Simulation summary

[RPBE//rev-vdW-DF2] SiH₃N(CH₃)₂(a) → SiH₂N(CH₃)₂(a) + H(a) on the Mo(111) facet (remark: not checked against measurements): energy of reaction with all species adsorbed separately = -1.52 eV
[r²SCAN+rVV10//rev-vdW-DF2] the reaction Ti(CH3)Cl3* → TiCl3* + CH3* on N/Ti-terminated TiN(100) (remark: this method puts whole depositions too far uphill): energy of reaction with all species adsorbed separately = 0.95 eV
[HSE06-D3(BJ)//r²SCAN+rVV10] methylated amorphous SiO₂ with 2.8 × 10¹⁴ Si-CH₃/cm² and 1.4 × 10¹⁴ OH/cm² (SiOCH model), reaction O-[C4H12NSi]* + RuCp2 → O-Ru(C5H5)* + [C4H12NSi]C5H5 (RuCp2 = bis(cyclopentadienyl)ruthenium) at a full inhibitor layer of bis(dimethylamino)dimethylsilane (bound by SiMe2(NMe2)2 + H* → SiC4H12N* + C2H7N; 0.7 per nm²), surface cell area 1.45 nm² (remark: not checked against measurements; one patch of a glass that a learned potential made; the slab may have a lower form): reaction energy from the separated reactants to the adsorbed products = 2.48 eV, energy of the separated products relative to the separated reactants = 3.72 eV
[rev-vdW-DF2//r²SCAN+rVV10] amorphous MoO3 with 4.1 OH per nm² (a model of molybdenum's native oxide), reaction O-H* + MoO2Cl2 → O-MoO2Cl* + HCl at a full inhibitor layer of (dimethylamino)trimethylsilane (bound by SiMe3(NMe2) + H* → SiC3H9* + C2H7N; 2.7 per nm²), less one molecule per cell,, 1.46 nm² cell (remark: not checked against measurements; a structure isn't fully relaxed; one patch of a glass that a learned potential made): energy of the separated products relative to the separated reactants = 0.25 eV
[r²SCAN+rVV10//rev-vdW-DF2] dissociation of adsorbed Al(C₂H₅)₂(acac) into adsorbed Al(C₂H₅)₂ and adsorbed acac on Al/Co-terminated CoAl(110), acac: acetylacetonate (remark: this method puts whole depositions too far uphill; the program warned about an electronic state; the slab's lower magnetic state isn't used): energy of reaction with all species adsorbed separately = 0.14 eV
[rev-vdW-DF2//r²SCAN+rVV10] bare (100)-oriented Si₀.₅Ge₀.₅ surface reconstructed into a p(2×2) pattern of tilted dimers, reaction Ge2H6 → GeH2* + H* + GeH3* (in which further bonds part too), surface cell area 1.22 nm² (remark: not checked against measurements; one random arrangement of the alloy; other bonds change too): reaction energy from the separated reactants to the adsorbed products = -1.77 eV
[RPBE//rev-vdW-DF2] reaction cyclo[C(CHC)CCHCHCH]* → cyclo[CCCHCHCH]* + CHC* on Al-terminated RuAl(100) (remark: not checked against measurements): energy of reaction with all species adsorbed separately = 0.11 eV
[r²SCAN+rVV10//rev-vdW-DF2] Ru(101̄1) surface reaction cyclo[CH₂CH₂CH₂CHCHCH]* → 1,3-cyclohexadiene* + H*, chd: 1,3-cyclohexadiene (remark: not checked against measurements): energy of reaction with all species adsorbed separately = -0.61 eV
[RPBE//rev-vdW-DF2] Ir(CH₂CHCH₂)(CO)₃(a) → Ir(CH₂CCH₂)(CO)₃(a) + H(a) on the Ir(211) facet (remark: this method puts whole depositions too far uphill): energy of reaction with all species adsorbed separately = -1.16 eV
[rev-vdW-DF2] reaction cyclo[CH(SiCl2)CHCHCHCH]* → (Cp)* + SiCl2* on Sc/Si-terminated ScSi(010) (axes c < a < b) (remark: not checked against measurements; the program warned about an electronic state): energy of reaction with all species adsorbed separately = -1.23 eV
[r²SCAN+rVV10//rev-vdW-DF2] the reaction Ni(EtCp)2* → Ni(EtCp)* + (EtCp)* on Ni-terminated δ-Ni2Si(100) (axes b < a < c) (remark: this method puts whole depositions too far uphill): energy of reaction with all species adsorbed separately = -2.76 eV
[rev-vdW-DF2//r²SCAN+rVV10] Re(0001) + 8.6 O nm⁻² (terrace), etch step *ReO + *O → ReO2(g) (the Re is an adatom, and takes O from the terrace), 1.05 nm² supercell (remark: not checked against measurements; a structure isn't fully relaxed): reaction energy excluding product desorption = 0.39 eV